Simulation summary

We ran RPA@r²SCAN on V6GeAs [Pm-3, no. 200] and found that its ΔE_mix vs. Pm-3n V3Ge and Pm-3n V3As is -5.212 meV atom⁻¹.